Task: estimate the r2SCAN on HSE06 geometries result for a C–Ca defect pair (C_N–Ca_Al) in w-AlN (charge -1, spin 1/2, about C3v symmetry, nucleus: N with 3 Al at 1.82 to 1.84 Å and 1 Ca at 2.19 Å, 3.59 Å from the atom with the most spin, mean of 3 alike).
Answer: quadrupolar coupling constant CQ for nitrogen-14 -1.17 MHz and spin density integrated over the atom's Voronoi cell 0.004 electrons

Q: What does r2SCAN on HSE06 geometries give for C on B's site next to a vacancy of B in BN [F-43m] (charge -1, spin 1/2, about Cs symmetry, nucleus: N with 4 B at 1.56 to 1.59 Å, 2.43 Å from the atom with the most spin)?
A: The quadrupolar coupling constant CQ for nitrogen-14 is 0.06 MHz and the spin density integrated over the atom's Voronoi cell is 0.037 electrons.